zircon-type ZrSiO4, W interstitial (W_{i})
functional: DFT (r2SCAN)
remark: the spin is unsure; a lower state may be missing
number of unpaired electrons (q = +4): 0.0